Computed values

| Formula | Space group | Theory | Cell volume per atom [Å^3/atom] |
|---|---|---|---|
| BeZnCd₂S₂Se₂ | Pm, no. 6 | MS0 | 22.4 |